{"formula": "Th2Cu2Tl(111)", "sg": "No. 65", "xc": "r2SCAN", "workfunction [eV]": 3.37}
{"formula": "SmNiP(11-28)", "sg": "No. 194", "case": "spin polarization neglected", "xc": "r2SCAN", "workfunction [eV]": 3.38}
{"formula": "Gd3MgO", "sg": "Pm-3m", "case": "(110) surface", "xc": "r2SCAN+rVV10", "workfunction [eV]": 3.15}
{"formula": "V4GaN2(023)", "sg": "No. 63", "xc": "r2SCAN", "workfunction [eV]": 4.06}